Computed values

When tricarbonyl(trimethylenemethane)ruthenium adsorbed on a full inhibitor layer of (dimethylamino)dimethyl(3,3,3-trifluoropropyl)silane (bound by SiMe2(C2H4CF3)(NMe2) + H* → SiC5H10F3* + C2H7N; 2.1 per nm²) on amorphous SiO2 with 4.1 OH/nm² (1.45 nm² surface unit cell, gas-phase pressure of 10 Pa) is calculated with transition-state theory on HSE06-D3(BJ)//r2SCAN+rVV10 (remark: not checked against measurements; one patch of a glass that a learned potential made; the slab has a lower form; with estimated vibrations), the log10 of the equilibrium fractional coverage by the intact molecule at 250 °C, ignoring reactions is -9.0.
When (cyclopentadienyl)tris(dimethylamido)hafnium adsorbed on bare iridium(111) (1.02 nm² surface unit cell, gas-phase pressure of 10 Pa) is calculated with transition-state theory on optB88-vdW//r2SCAN+rVV10 (remark: not checked against measurements; crowded by its periodic images; the adsorbed molecule has a nearly broken bond), the log10 of the equilibrium fractional coverage by the intact molecule at 250 °C, ignoring reactions is 0.0.
We ran transition-state theory on r2SCAN+rVV10 on AlCl3 adsorbed on a full inhibitor layer of aniline (bound by aniline → C6H6N* + ½ H2; 5.4 per nm²) on bare copper(111) (1.48 nm² surface unit cell, gas-phase pressure of 10 Pa) (remark: not checked against measurements; with estimated vibrations) and found that its log10 of the equilibrium fractional coverage by the intact molecule at 250 °C, ignoring reactions is -4.7.
When MoO2Cl2 adsorbed on chlorinated monoclinic HfO2(-111), with 2.3 terminal Cl and 6.9 bridging Cl per nm² (1.31 nm² cell, gas at 10 Pa) is calculated with transition-state theory on r2SCAN+rVV10 (remark: not checked against measurements; includes the strain of a crowded layer), the log10 of the equilibrium fractional coverage by the intact molecule at 250 °C, ignoring reactions is -8.8.